{"compound": "IGZO (InGaZnO4)", "space_group": "P2/m, monoclinic", "system": "Zn_Ga-Zn_Ga, Ga and Zn ordered in rows, charge 0, spin 1, about C2h symmetry, nucleus: O with 1 Ga at 1.88 Å and 3 Zn at 1.95 to 2.20 Å, 2.8 Å from the atom with the most spin, mean of 4 alike", "method": "r²SCAN on HSE06 geometries", "remark": "in a test radical the isotropic part was over 25% off the all-electron value", "¹⁷O A_iso [MHz]": -0.69, "¹⁷O anisotropic hfi parameter (A∥ − a)/2 [MHz]": -3.12}
{"compound": "copper (Cu)", "space_group": "Fm-3m, cubic", "system": "lead replacing copper at the intrinsic stacking fault on the (111) plane", "method": "r²SCAN", "Q_Bader(Pb), site nearest the fault plane [e]": 0.12, "d_min(Pb–X) at the site nearest the fault plane, X = any neighboring atom [Å]": 2.632, "Bader charge of Pb far from the fault [e]": 0.12, "nearest-neighbor distance of Pb far from the fault [Å]": 2.632, "V_rel (far from the fault) [Å^3]": 14.3}
{"compound": "diamond cubic silicon", "space_group": "Fd-3m, cubic", "system": "Te_Si-Cl_i, charge +1, atom: Te with 6 Si at 2.54 to 3.04 Å and 1 Cl at 2.73 Å, part of the defect", "method": "HSE06 ΔSCF on r²SCAN geometries", "remark": "such values missed their lab check, which had only other elements; one k-point can split like atoms by about 0.3 eV", "Te 3d core-level binding energy shift relative to substitutional Te on the Si site in charge state +2 [eV]": -1.39}
{"compound": "hydroxylated rutile SnO2(110), with 4.7 terminal OH and 4.7 bridging OH per nm²", "system": "butanethiol adsorbed, lateral cell area 1.29 nm², under 10 Pa of gas", "method": "transition-state theory on r²SCAN+rVV10", "remark": "not checked against measurements; sensitive to the slab's thickness", "log10 θeq of the intact molecule at 250 °C, neglecting reactions": -7.4}
{"compound": "interstitial H at the Σ3 (111)[1-10] symmetric tilt grain boundary in bcc Mo", "system": "one H atom per 0.17 nm² of boundary, pulled along its normal at 0 K with the lateral lattice held, 30-site bicrystal 4.5 Å across at its narrowest with boundaries 14 Å apart, strain counted from the clean bicrystal's length, tension positive", "method": "GGA-PBEsol", "remark": "not fully relaxed", "normal traction at 17.25% strain [GPa]": 21.3, "normal traction at 18% strain [GPa]": 21.6}
{"compound": "Ru(acac)3 adsorbed on bare Ru(0001)", "system": "molecular adsorption, coverage 0.63 nm⁻²", "method": "r²SCAN+rVV10", "remark": "partly dissociated, with a bond stretched by over 18%", "sum of the net atomic Bader charges over the adsorbate [e]": -1.38, "adsorbate-induced work function change [eV]": -1.59, "magnitude of the net Hirshfeld spin moment on the adsorbate [μB]": 0.00}
{"compound": "OSG (SiCOH) with one methyl group per Si atom (modeled as Si22C22O33H66)", "system": "reaction Si-O + HCl → Si-Cl + H-O of one molecule with one Si-O bond, for one representative 1.63 Å Si–O bond, attacked Si coordinated by 3 O and 1 C, leaving O by 2 Si, Si–O–Si angle 145°", "method": "PBE0-D3(BJ) on r²SCAN+rVV10 geometries", "remark": "not checked against measurements; the glass is a bond-switching model", "pre-reaction complex (PRC) formation energy from the free gas molecule and the empty glass host [eV]": -0.48}
{"compound": "methylated amorphous SiO2 (a model of SiOCH), with 2.8 Si-CH3 and 1.4 OH per nm²", "system": "iodoethane adsorbed, 1.45 nm² cell, gas at 10 Pa", "method": "transition-state theory on optB88-vdW//r²SCAN+rVV10", "remark": "not checked against measurements; one patch of a glass that a learned potential made; the slab may have a lower form", "log10 θeq of the intact molecule at 250 °C, neglecting reactions": -6.4}
{"compound": "polar orthorhombic (Pca21) Hf0.5Zr0.5O2 with Y on 6.25% of the cation sites and compensating vacancies on 1.56% of the O sites", "system": "zero external stress, random alloy modelled by one Hf15Zr15Y2O63 SQS", "method": "HSE", "remark": "not checked against measurements", "cell length a [Å]": 5.268, "b-axis lattice constant [Å]": 5.061, "cell length c [Å]": 5.100}
{"compound": "cobalt (Co)", "space_group": "Fm-3m, cubic", "system": "unsupported nanowire of diameter 0.46 nm with its axis along [110], made, 4 atoms per unit cell", "method": "GGA-PBEsol", "remark": "not checked against measurements", "excess energy with respect to bulk at 0 K [eV/atom]": 1.654, "effective surface energy γ_eff at 0 K (excess energy per nominal area) [J m-2]": 2.97}
{"compound": "Er-doped m-ZrO2 (P21/c), 6.25 cat% Er, with 1.56% compensating O vacancies", "system": "epitaxially strained to the (001) plane of the polar phase at +2% biaxial strain, in its own lowest-energy orientation, single Zr30Er2O63 SQS", "method": "HSE06 on r²SCAN+rVV10 geometries", "remark": "not checked against measurements; 4f levels left out", "computed electronic band gap (counting any defect levels) [eV]": 5.08}
{"compound": "otherwise clean Ge(001)-2×1", "system": "reaction BH2* → BH* + H* (decomposition of an adsorbed fragment; the group's H moves to a surface Ge atom that is two bonds from its site, and its B atom bonds to a surface Sn atom that is bonded to its site) at the two atoms of one dimer (Ge-BH2 and Sn-H), 2.56 nm² cell", "method": "r²SCAN+rVV10", "remark": "not checked against measurements; the surface rearranged as it relaxed", "reaction energy (ΔE_rxn) [eV]": 0.88, "reaction energy for forming the product at the most favorable site found [eV]": -0.02}
{"compound": "tetragonal (P42/nmc) ZrO2 with Al on 6.25% of the cation sites, compensating vacancies on 1.56% of the O sites and uncompensated vacancies on 1.56% of the O sites", "system": "stress-free, one quasi-random Zr30Al2O62 cell", "method": "r²SCAN+rVV10", "crystal density [g/cc]": 5.924, "ω_eff of the polar phonons [cm^-1]": 229}
{"compound": "cyclo[C(CCH)CCHCHCH](ads) on NiAl(110), Al/Ni-terminated", "method": "rev-vdW-DF2", "shortest C–Ni bond length between adsorbate and surface [Å]": 1.95, "shortest C–Al bond length between adsorbate and surface [Å]": 2.01, "longest C-C bond length in the adsorbate [Å]": 1.49}
{"compound": "otherwise H-saturated Ge(001)-2×1 with in-plane strain ε∥ = −3.0%", "system": "reaction B2H6(g) → BH3* + BH3(g) (dissociative adsorption) at the two atoms of one dimer (bare Ge and bare Ge), cell cross-section 2.41 nm² parallel to the surface", "method": "r²SCAN+rVV10", "ZPE(adsorbed state before reaction) − ZPE(separated reactants) [eV]": 0.02, "zero-point vibrational energy (ZPVE) correction to the reaction energy between separated reactants and separated products [eV]": -0.19}
{"compound": "Si substituting for Ni at the coincidence interface of Pnma NiSi(010) with Ta-terminated WC-type TaN(0001)", "system": "antisite areal density 1/1.42 nm⁻², 5:19 coincidence-site supercell, twisted by 7.4°, with 3.5% and -3% strain on TaN", "method": "RPBE", "remark": "the same calculation in r2SCAN missed its lab check; an idealized interface, with no sites tried inside the TaN; a lower, rearranged form on a fracture surface isn't counted; the conductor would break within itself first", "work-of-separation change per antisite atom, Rice–Wang, TaN fracture surface (embrittling if negative) [eV]": -0.11}
{"compound": "Ru(EtCp)2 adsorbed on Al-terminated RuAl(100)", "method": "r²SCAN+rVV10//rev-vdW-DF2", "remark": "the same calculation in rev-vdW-DF2 missed its lab check on binding energies", "Gibbs adsorption energy within the harmonic approximation at 200 °C and 10 Pa [eV]": 0.56, "Gibbs adsorption energy within the harmonic approximation at 300 °C and 10 Pa [eV]": 0.83, "Gibbs adsorption energy within the harmonic approximation at 400 °C and 10 Pa [eV]": 1.10}
{"compound": "gaseous Fe(PF3)4", "method": "ωB97M(2)//PBE0-D3(BJ)", "E(BS singlet) − E(triplet) [kJ/mol]": 18.9}
{"compound": "tetragonal lead titanium oxide", "system": "Hf_Pb", "method": "HSE", "remark": "a further charge may be stable", "maximum stable charge state, q_max [e]": 2, "minimum stable charge q_min [e]": 0.00}
{"compound": "gas-phase ion-pair formation e⁻ + HBr → Br⁻ + H⁺ + e⁻", "method": "r²SCAN-D4//ωB97X-D3(BJ)", "remark": "not checked against measurements", "minimum energy thermochemically required for the reaction at 0 K [eV]": 13.97}
{"compound": "polar orthorhombic (Pca21) Hf0.5Zr0.5O2 with Ba on 3.12% of the cation sites and compensating vacancies on 1.56% of the O sites", "system": "(111) thin film under -3% epitaxial strain, equal biaxial, one Zr16Hf15BaO63 SQS supercell, single-domain, Cartesian 1 along the longest lattice vector of the polar cell, 3 along +P with fluorite as the zero of polarization", "method": "LDA", "remark": "not checked against measurements", "elastic constant C44 [GPa]": 90, "elastic constant C55 [GPa]": 101, "elastic constant C66 [GPa]": 131}
{"compound": "4H-SiC (11-20) surface with the remaining sites H-covered", "system": "reaction C3H8(g) → CH(CH3)2* + H* (dissociative adsorption; CH(CH3)2 goes to the Si atom and H to the C atom) at two bonded surface atoms (bare Si and bare C), cell cross-section 1.07 nm² parallel to the surface", "method": "RPBE//r²SCAN+rVV10", "remark": "not checked against measurements", "adsorption energy of the reactant before it reacts (negative values mean binding) [eV]": 0.25, "reaction energy ΔE, separated reactants → product [eV]": -1.27}
{"compound": "the gas-phase reaction TaCl4(NEtMe) → TaCl4 + NEtMe", "method": "PBE0-D3(BJ)", "Ta-N bond distance to the departing ligand in the reactant complex [Å]": 1.899, "total Wiberg-Mayer bond order to the leaving ligand": 1.25, "relaxed force constant of the bond that breaks [N/m]": 440, "total Bader charge of the departing ligand in the reactant complex [e]": -0.29, "vertical electronic dissociation energy (unrelaxed fragments) [kJ/mol]": 435}
{"compound": "Al-terminated θ-CuAl2(110) / one sheet of h-BN / Al-terminated θ-CuAl2(110) junction", "system": "bottom first, surface-cell ratio 1:4:1, strained no more than 2.2%, each crystal rotated 28° then 28° from the previous one measured between close-packed rows, zigzag rows of the sheet", "method": "r²SCAN + Landauer transport", "remark": "this method missed its lab check on sharp joins of pure metals; an idealized interface; may not be converged", "specific resistance [fΩ m²]": 33.6, "electron reflection coefficient R (mean) [%]": 96.8, "areal Landauer conductance [×10¹⁵ S/m²]": 0.02877}